Calculated properties

Within DFT-r2SCAN, a vanadium-for-Al substitution in luzonite-type Ga0.75Al0.25As (an ordered alloy) is found to have a nearest-neighbour distance d_NN of V (neighbour: As), charge 0 of 2.47 Å, an off-centre displacement of the V atom at charge 0 of 0.01 Å, a nearest-neighbour distance d_NN of V (neighbour: As), charge -1 of 2.48 Å and an off-centre displacement of the V atom at charge -1 of 0.15 Å.